Calculated properties

MgCdSc3Ag (#139) by MACE-MPA-0 (machine-learned potential) => ΔEf -0.21 eV/atom
KNaTa2O6 (#123) by rMGGAC => me* 0.42 m0
Ca3Cu4Si2 (#12) by GGA-PBEsol => θD^el 312.6 K
Ca2Au3InGa4 (#115), In-site Al, 1 out of 4 by r2SCAN+SOC (remark: doubtful) => D(E) averaged from about 0.4 eV below to about 0.4 eV above EF 0.363 states/eV per atom
Hf4NiAl (#124) by r2SCAN+rVV10 (remark: doubtful: it includes the strain energy of another functional's geometry) => ΔEf -0.30 eV/atom
Pb3SnSSe3 (#8) by PET-OMat-S (machine-learned potential) => lowest Γ-point phonon frequency excluding acoustic modes (imaginary reported as negative) 30.89 cm-1
ordered PbSi0.5Ge3.5 (#44) by r²SCAN => volume 25.7 A^3/atom
ScTiNi4AlGa (#44) by HSE (remark: doubtful: it includes the strain energy of another functional's geometry) => ΔEf -0.57 eV/atom
β-V2O5, O-site Ge (site 5 of 5), 1 out of 20 by r2SCAN+D3(BJ) => substitution energy E_sub 3.35 eV
Fe2Al (#141), (110) surface plane, 7.6 Å thick film by r²SCAN => magnetic moment 1.72 Bohr magnetons per atom
Sr2Bi2O2Te3 (#12), (010) surface plane, 4.2 Å thick film by vdW-DF2 => E_vac − E_CBM 3.63 eV
NbMo (#221), (110) surface plane, 13.6 Å thick film by WC => D(E) averaged from about 0.2 eV below to about 0.2 eV above EF 0.824 states/eV per atom
Zr2VSi2 (#127), (100) surface plane, 6.6 Å thick film by PBEsol+DMFT => largest lasting magnetic moment of any d shell in the paramagnetic regime 2.313 μ_B, max. instantaneous d moment 2.811 μ_B
BaHfP2 (R-3m), (11-20) surface, 9.7 Å film by GGA-PBEsol => work function 3.44 eV
La2Pd6P, (0001)-cut slab, thickness t ≈ 11 Å (ordered-cell indices), Ni substitution at the outermost Pd sites by WC (remark: doubtful) => work function 3.24 eV
CaP4 (#14), (010) surface plane, 5.2 Å thick film by GGA-PBEsol => calculated band gap 0.50 eV
LaAg5 (#216), neutral La-on-Ag antisite (16-fold site), 24-atom host supercell by HISS => D(E) averaged from about 0.4 eV below to about 0.4 eV above EF 0.457 states/eV per atom
ZrMoTe4 (#8), nanosheet, 1-layer by rVV10 => cleaving energy 0.49 J m⁻²
Ti3CrRu4 (#123), (110) surface plane, 8.6 Å thick film by GGA-PBEsol => D(E) averaged from about 0.2 eV below to about 0.2 eV above EF 0.994 states/eV per atom, spin polarization near EF 20.79 %, maximum local spin moment 1.932 μ_B
BaZn2Sb2 (#129) by HSE => calculated band gap 0.00 eV
CoNi3Cu2Al6 (#38), neutral Cu-on-Ni antisite (site 1 of 3), supercell size: 24 atoms, reference: pure elements by HSE (remark: doubtful: it includes the strain energy of another functional's geometry) => defect formation enthalpy ΔHf 0.14 eV
Cs2GeSe4 (#2), neutral Ge monovacancy, 28-atom host supercell by HSE => calculated maximum gap around the Fermi energy 1.772 eV, calculated gap between the highest occupied and lowest unoccupied levels 1.772 eV
VAl12 (#204), (001) surface plane, 3.8 Å thick film by HSE (remark: doubtful: it includes the strain energy of another functional's geometry) => surface energy 1.12 J m⁻²
orthorhombic CaGe2O5, Ge-site Fe (6-fold site), 1 out of 8 by r2SCAN+rVV10 => net spin magnetization integrated over the cell 4 μ_B, maximum local spin moment 3.350 μ_B